First-principles data

crystal  symmetry  system  theory  remark  result
hexagonal lanthanum oxide  -  aluminum–hafnium complex (Al_{La}–Hf_{La}), charge -1, atom: O with 1 Al at 1.77 Å, 1 Hf at 2.34 Å and 2 La at 2.48 to 2.49 Å, 1.8 Å from the defect  r2SCAN ΔSCF  such values missed their lab check  ΔEB(O 1s) relative to the same site in the perfect lattice 0.50 eV; ΔEB(O 1s) relative to the perfect-crystal O site average 0.63 eV; initial-state O 1s binding-energy shift with respect to the corresponding site in the pristine crystal 0.21 eV; final-state contribution to the O 1s core-level shift relative to the same site in the perfect crystal 0.29 eV
ditantalum nitride (Ta2N)  P-31m, no. 162  helium in an interstitial position (He_{i}), alternative low-energy configuration, He coordinated to 4 Ta and 3 N, 1.44 Å from the closest Ta site of the defect-free lattice  DFT (r2SCAN)  -  He LVM energy (lowest of 3 modes, fixed host) 35 meV; He vibrational energy ħω (middle of three modes, frozen host lattice) 59 meV; highest of the three localised-mode energies of helium (frozen host) 96 meV
amorphous Ga-Zn oxide (Ga:Zn = 2:1)  -  O atom (bonded to 1 Ga and 3 Zn; 3.44 Å from the defect) at interstitial H (charge +1; as a hydroxyl; nearest metals Ga at 2.3 Å, Zn at 2.6 Å, Zn at 2.6 Å, Ga at 3.1 Å and Zn at 3.1 Å)  DFT (r2SCAN)  not checked against measurements; a learned potential made the glass; without the cell's charged background, about 0.2 eV higher per unit of positive charge; with the core hole its sign may differ  initial-state O 1s binding energy relative to the average for oxygen in the defect-free film -0.68 eV; defect-induced initial-state shift in the O 1s binding energy of the same atom -0.01 eV
gallium arsenide (GaAs)  F-43m, no. 216  Au_Ga at the As core of the vacancy-type Frank partial, Burgers vector b = 1/3⟨111⟩, dislocation line ∥ ⟨110⟩, stacking fault plane (111), most stable core found, defect spacing along the line 16.0 Å  DFT (r2SCAN)  this method missed its lab check in Si; the clean core has a lower form, which was corrected for; the core shifts or is rebuilt, so it depends on the defects' spacing  binding energy to the dislocation (positive = attractive) at a Fermi level 0.09 eV above the VBM 2.08 eV; binding energy to the dislocation (positive = attractive) at a Fermi level 0.85 eV above the VBM 1.16 eV
amorphous ternary oxide containing indium and gallium in a mole ratio of 1 to 5  -  Ga atom (with a share of the trapped electrons; neighbours O at 1.89, 1.91 and 1.94 Å; nearest metal Ga at 2.47 Å; 2.8 Å from the defect) at interstitial H (charge -1; as a hydroxyl; nearest metals Ga at 2.6 Å, In at 2.7 Å, Ga at 2.8 Å, Ga at 3.1 Å and Ga at 3.2 Å)  LAK ΔSCF on r2SCAN geometries  not checked against measurements; a learned potential made the glass; metals trap two of the electrons, and in HSE06 such forms are almost never as stable as charge +1; includes a lasting rearrangement of the glass; without the cell's charged background, about 0.2 eV higher per unit of positive charge  Ga 2p XPS binding energy shift vs. the mean over Ga atoms in the defect-free film -0.28 eV
amorphous WO3  -  reaction W-O + H2S → W-SH + H-O of one molecule with one W-O bond, at the bond with the lowest transition state found  r2SCAN+rVV10  barely checked against measurements; a learned potential made the glass; its cells are open ones, with large voids; probably about 0.2 eV too low, to judge by coupled cluster on molecules; the search is unsure in glasses with a metal; the attacked bond doesn't fully break; includes the molecule's move from another atom, where it may react more easily  E_act with respect to the molecule's most favorable state next to the bond 0.53 eV
amorphous Ga-Zn oxide (Ga:Zn = 1:1)  -  O atom (bonded to 1 Ga and 3 Zn at 1.87 to 2.17 Å), defect-free, quenched sample 7  DFT (r2SCAN)  such values missed their lab check; a learned potential made the glass  NQCC C_Q for ¹⁷O -2.74 MHz; η (EFG) 0.70
one adsorbed iron atom at a step with a triangular microfacet (B type) on the (0001) surface of titanium  -  -  transition-state theory on PBEsol  the same calculation in r2SCAN+rVV10 missed its lab check on barriers; the adatom is metastable, as it's lower once it enters or rearranges the surface; a lower route may have been missed; functionals disagree on its spin; the prefactor is assumed, and may be tenfold off  per-path rate constant for hopping along the foot of the step at 25 °C 2.8e+08 s⁻¹; per-path rate constant for hopping along the foot of the step at 100 °C 1.7e+09 s⁻¹; per-path rate constant for hopping along the foot of the step at 250 °C 1.4e+10 s⁻¹; per-path rate constant for hopping along the foot of the step at 400 °C 4.6e+10 s⁻¹